Computed values

## CaCr(PO4)2 [P-3]
r2SCAN+U results
energy of formation: -2.58 eV/atom

## triclinic Li₂NpSnBr₈ [P1̄, no. 2]
r2SCAN+rVV10 results
energy of formation: -1.44 eV/atom

## monoclinic FrNbS₄ [C2/c, no. 15]
r2SCAN+rVV10 results
energy of formation: -1.03 eV/atom

## tetragonal RhIr [P4/mmm, no. 123]
r2SCAN meta-GGA results
energy of formation: -0.01 eV/atom

## monoclinic copper(II) tetrachlorogallate [P2₁/c, no. 14]
r2SCAN+rVV10 results
energy of formation: -1.22 eV/atom

## KTm2Cu3Se5 [Cmcm]
r2SCAN meta-GGA results
energy of formation: -1.31 eV/atom

## hexagonal MoCo₅ [P6̄2m, no. 189]
r2SCAN meta-GGA results
energy of formation: 0.17 eV/atom

## monoclinic KAgZnBr₄ [P2₁/m, no. 11]
r2SCAN+rVV10 results
energy of formation: -1.11 eV/atom